First-principles data

We ran r2SCAN+rVV10 on the interface between Mo (110) and LiYF4 (112) (scheelite structure) (remark: this method failed a lab check: a work of adhesion's change between two substrates) and found that its work of interfacial separation per unit area is 0.63 J m⁻², its adhesion work (no more than twice the surface energy of the metal) is 0.63 J m⁻² and its wetting angle is 144 °.